Calculated properties

rev-vdW-DF2 predicts that the reaction Ti(N(CH3)2)2NCl* → Ti(N(CH3)2)2Cl* + N* on N/Ti-terminated TiN(100) (remark: this method missed its lab check) has an activation barrier relative to the adsorbed reactant of 2.89 eV. r2SCAN+rVV10//rev-vdW-DF2 gives CH2CHCHO adsorbed on the Ru (0001) facet (remark: the same calculation in rev-vdW-DF2 missed its lab check) an energy of adsorption (negative = exothermic) of -2.85 eV and an energy of formation from CH4(g), H2O(g) and H2(g) of 2.31 eV. RPBE//r2SCAN+rVV10 gives the reaction O-H* + O-HfCl3* → (O)2HfCl2* + HCl (later ligand exchange; following O-H* + HfCl4 → O-HfCl3* + HCl; the grafted Hf is bonded to one O and two OH of the surface) on hydroxyl-terminated α-Al2O3(0001), 15.3 bridging OH per nm² (1.37 nm² cell) (remark: r2SCAN+rVV10 missed its lab check on barriers; a lower path may exist) an Ea of 1.67 eV, a reverse barrier relative to an intermediate state of 0.75 eV and an overall reaction barrier, maximum energy rise from any state to a subsequent state, including product desorption of 1.67 eV. r2SCAN-D4//ωB97X-D3(BJ) predicts that gaseous WSCl (name: chlorosulfidotungsten) (remark: not checked against measurements) has a vertical ionization potential of 8.91 eV, an ionization energy (adiabatic) of 8.21 eV and an electron affinity at the fixed neutral geometry of 1.62 eV. HSE06 hybrid DFT gives one absorbed water molecule (undissociated or split into a hydroxyl pair) in an amorphous oxide with cation ratio In:Ga:Zn = 3:1:1 (mean over sites beside voids) (remark: a learned potential made the glass; not checked against measurements, and a related check on crystals missed) an energy of two hydroxyls relative to the intact molecule of -0.48 eV. HSE06 hybrid DFT predicts that a Sb_Ga center in α-gallia (space group R-3c, no. 167) (remark: a further charge may be stable) has a maximum stable charge state, q_max of 2 e and a lowest thermodynamically stable charge state of 0.00 e. RPBE//rev-vdW-DF2 predicts that SiH2/IrSi(011), Si-terminated, axes b < a < c (remark: the same calculation in rev-vdW-DF2 missed its lab check; some starts fell apart, so it may be short-lived) has a ΔEf [SiH4(g)/H2(g) reference] of -0.88 eV. optB88-vdW//rev-vdW-DF2 gives the dissociation of adsorbed Hf(NH)Cl4 into adsorbed Hf(NH)Cl3 and Cl on the Hf/N-terminated HfN(100) surface (remark: the same calculation in rev-vdW-DF2 missed its lab check; the program warned about an electronic state; the barrier may be too low, as DFT didn't follow the whole path) an activation barrier relative to the adsorbed reactant of 0.53 eV. HSE06 on r2SCAN geometries gives an O atom (neighbours Ga at 1.84 Å (which has 3 O), Zn at 2.01 Å (4 O), In at 2.23 Å (5 O), Ga at 2.31 Å (5 O); 2.82 Å from the defect) at an O vacancy (charge +1; the missing O was bonded to 2 Ga and 1 Zn; nearest metals Ga at 1.6 Å, Ga at 1.9 Å, Zn at 2.1 Å, Zn at 3.0 Å and In at 3.2 Å) in a-In–Ga–Zn–O with cation ratio In:Ga:Zn = 2:1:2 (remark: a learned potential made the glass; this form is never the stable one in HSE06) a l = 0 component of the spin population in the atom's PAW augmentation sphere of 0.005 electrons and a l = 1 projected spin population in the atom's PAW augmentation sphere of 0.048 electrons. r2SCAN meta-GGA gives an O atom (bonded to 3 In; 3.71 Å from the defect) at an O vacancy (charge 0; the missing O was bonded to 1 In, 1 Ga and 1 Zn; nearest metals Ga at 1.6 Å, Zn at 1.7 Å, In at 2.3 Å, In at 3.0 Å and Zn at 3.1 Å) in a-In–Ga–Zn–O with cation ratio In:Ga:Zn = 4:2:3 (remark: not checked against measurements; a learned potential made the glass; with the core hole its sign may differ) an initial-state oxygen 1s core-electron binding energy minus its mean value in the film without defects of -0.42 eV and an O 1s BE shift (initial state only, same atom, defective minus pristine) of 0.06 eV. transition-state theory on optB88-vdW//r2SCAN+rVV10 predicts that the reaction tBuCOOH → C5H9O* + O* + H* (in which further bonds part too; tBuCOOH = pivalic acid) on clean molybdenum (110) surface (1.12 nm² cell, gas at 10 Pa) (remark: r2SCAN+rVV10 missed its lab check on sticking probabilities; other bonds change too) has a log10 kr (reverse reaction, kr in s⁻¹) at 250 °C of -14.6. rev-vdW-DF2 gives gaseous Sn(tBu)2(OAc)2 (from the crystal with space group P21/c, 4 formula units per primitive cell) an electric dipole moment of 0.30 D, an average length of the Sn–O bonds of 2.161 Å and an average length of the Sn–C bonds of 2.220 Å. HSE06 hybrid DFT predicts that interstitial H in amorphous In-Zn oxide (In:Zn = 1:3) (mean over sites) (remark: a learned potential made the glass; not checked against measurements; in r2SCAN it would probably ionise first at some sites; a larger cell would probably lower r2SCAN's barrier at some sites) has a smallest activation energy for an elementary H jump between metal cations, charge state -1 of 0.69 eV. HSE06 on r2SCAN geometries predicts that an O atom (bonded to 1 In and 2 Ga; 3.95 Å from the defect) at interstitial H (charge -1; as H on metal; nearest metals In at 1.8 Å, Zn at 2.7 Å, Zn at 2.7 Å, Ga at 2.9 Å and Ga at 3.3 Å) in low-density non-crystalline InGaZnO4 (mass density 5.24 g/cm³) (remark: such values missed their lab check; a learned potential made the glass; usually not the lowest form at this charge) has an oxygen-17 quadrupolar coupling C_Q of 5.69 MHz. ωB97M-V/SMD//B3LYP-D4 gives Ge-O bond breaking by HF2⁻(aq) in GeO2 modeled as a Ge(OH)3-OGe(OH)3 cluster (3 further explicit waters, etchant at 1 mol/L, associative path) (remark: this method missed its lab check) a ΔG‡(25 °C, largest rise from reactants or any earlier minimum) of 21.7 kJ/mol, a log10(k_Eyring/s⁻¹) per bond at 25 °C with 1 mol/L etchant of 9.0 and a per-bond log_10(k_TST/L mol⁻¹ s⁻¹) at 25 °C in the dilute limit of 9.5. HSE06 hybrid DFT gives Pca2₁ ZrO2 with 6.25% Nb on cation sites and 3.12% N on anion sites (stress-free, one quasi-random Zr30Nb2O62N2 cell) (remark: not checked against measurements) an average ion-clamped dielectric constant ε∞ of 4.86. DFT-LDA gives the P21/c monoclinic phase of HfO2 with Al dopants on 12.5% of cation sites and Ta co-dopants on 12.5% (stress-free, one quasi-random Hf24Al4Ta4O64 cell) a mean strain-clamped static permittivity, electronic plus ionic of 18.4, a minimum principal static dielectric constant (clamped, constant strain) of 15.2, an intermediate principal static κ at fixed strain of 19.2 and a maximum principal static dielectric constant, strain-clamped of 20.7. ωB97X-D3(BJ) gives gaseous SnCl3(OiPr) (name: trichloro(isopropoxo)tin) a charge on the Sn atom from Hirshfeld population analysis (HPA) of 0.61 e, a Hirshfeld charge per Cl atom of -0.16 e and a Hirshfeld charge on the isopropoxide ligand of -0.15 e. rev-vdW-DF2//r2SCAN+rVV10 predicts that the etch step F(g) → F (on the site's own Si), with none of the surface's bonds parted (the first reaction of F• near the Si-Si back bond of (*Si)3SiF) on Si(111) whose top-layer Si atoms each carry one F (1.15 nm² cell) (remark: not checked against measurements; its electronic state is in doubt) has a ΔE from the separated reactants to the product of -3.76 eV. HSE06 hybrid DFT predicts that a V_Ge center in rutile germanium oxide (charge -1, spin 1/2, about Cs symmetry, nucleus: O with 1 O at 1.33 Å and 2 Ge at 1.93 to 2.03 Å, 1.33 Å from the atom with the most spin) (remark: the state is in doubt) has a local p-channel spin population (PAW-sphere projection) of 0.119 electrons. one-shot HSE06 on r2SCAN+rVV10 orbitals and geometries gives a t-HfO2 (110) slab in vacuum (P42/nmc, 6 cation layers) (indexed on a 3.6 × 3.6 × 5.2 Å cell, bare, held to its symmetry) (remark: not checked against measurements) a relative energy of the parent bulk polymorph, referenced to bulk monoclinic P21/c of 155.5 meV per cation. r2SCAN-D4/SMD//B3LYP-D4 gives the aqueous cleavage of the Si-C bond of Si(OH)3-CH2SiH3 (a cluster model of SiC or SiCO) by two HF (3 further explicit waters, etchant at 1 mol/L, its parts already together, an alternative to the lowest path found, dissociative path) (remark: this method missed its lab check; rough, as a constrained structure stands in for a saddle) a ΔG‡(25 °C, largest rise from reactants or any earlier minimum) of 139.7 kJ/mol. HSE06 ΔSCF on r2SCAN geometries gives an O atom (neighbours Ga at 1.82 Å (which has 4 O), Zn at 1.97 Å (3 O), Zn at 1.98 Å (4 O); 2.76 Å from the defect) at interstitial H (charge -1; as H on metal; nearest metals Zn at 1.7 Å, Zn at 1.9 Å, Ga at 2.4 Å, Ga at 3.2 Å and Zn at 3.3 Å) in amorphous Ga-Zn oxide (Ga:Zn = 1:1) (remark: not checked against measurements; a learned potential made the glass; usually not the lowest form at this charge; without the cell's charged background, about 0.2 eV higher per unit of positive charge) an O 1s core-level shift (CLS) from the mean O binding energy in the pristine film of -0.60 eV. RPBE + Boltzmann transport predicts that D022 Pd3Ta (space group I4/mmm, no. 139) (remark: the same calculation in r2SCAN missed its lab check) has an electron-phonon resistivity at 373 K along [100] of 12.4 micro-ohm cm, a c-axis phonon-limited resistivity at 373 K of 18.1 micro-ohm cm and a direction-averaged phonon-limited resistivity at 373 K of 13.9 micro-ohm cm. CCSD(T)//PBE0-D3(BJ) predicts that the gas-phase reaction Ti(NMe2)3(OEt) → TiH(NMe2)3 + MeCHO (remark: not checked against measurements) has a 298 K reaction enthalpy of 227.3 kJ/mol. PBE0-D3(BJ) predicts that gaseous [InMe2(OtBu)]2 has an In-C bond length (central atom to ligand) of 2.150 Å, an In-O bond length (central atom to ligand) of 2.166 Å, a q_IAO of the central In of 1.04 e, a net Bader charge on the In center of 1.47 e and a through-space distance between the two central atoms of 3.397 Å. PBE0-D3(BJ)//ωB97X-D3(BJ) gives the gas-phase dissociative ionization e⁻ + SiH3Ph → SiH3 + Ph⁺ + 2 e⁻ (remark: not checked against measurements) a 0 K thermochemical threshold energy of 12.24 eV. r2SCAN-D4//PBE0-D3(BJ) predicts that the gas-phase reaction RuCp(allyl)(CO) + NH3 → RuCp(NH2)(CO) + propene (remark: not checked against measurements) has a 298 K reaction enthalpy of 89.7 kJ/mol. rev-vdW-DF2//r2SCAN+rVV10 gives tricarbonyl(2,3-dimethylbutadiene)ruthenium adsorbed on a full inhibitor layer of acetylacetone (enol) (bound by Hacac + NH2* → C5H7O2* + NH3; 3.4 per nm²), less one molecule per cell, on amorphous Si3N4 surface with 4.3 NH2 nm⁻² and 4.3 NH nm⁻² (1.16 nm² cell) (remark: not checked against measurements; one patch of a glass that a learned potential made; the slab has a lower form) a molecular adsorption energy (negative if bound) of -0.71 eV. LAK on r2SCAN geometries gives an O atom (bonded to 3 In; to 4 In without the defect; 3.02 Å from the defect) at an O vacancy (charge +2; the missing O was bonded to 4 In; nearest metals In at 2.3 Å, In at 2.3 Å, In at 2.5 Å, In at 3.0 Å and In at 3.2 Å) in amorphous InGaO_x (In/Ga = 3/1) (remark: such values missed their lab check; a learned potential made the glass; includes a lasting rearrangement of the glass) an oxygen-17 quadrupolar coupling C_Q of 5.02 MHz. RPBE-D3//r2SCAN+rVV10 predicts that α-quartz SiO2(0001) (9.7 geminal silanols per nm²) with adsorbed GaCl3 (coverage 0.70 per nm², intact) (remark: the same calculation in r2SCAN+rVV10 missed its lab check; counts from the monomer, though the vapour can be largely dimers) has an adsorption energy, defined as E(adsorbate/surface) − E(surface) − E(free adsorbate) of -0.86 eV. optB88-vdW//rev-vdW-DF2 gives H loss from SiH3OC(CH3)(CHC(CH3)(O))* to give SiH2OC(CH3)(CHC(CH3)(O))* + H* on RhSi(011) (MnP-type, Si-terminated, axis convention b < a < c) (remark: the same calculation in rev-vdW-DF2 missed its lab check; the saddle is mainly another motion than the bond's breaking) a transition-state energy relative to the gas-phase reactant of -2.02 eV.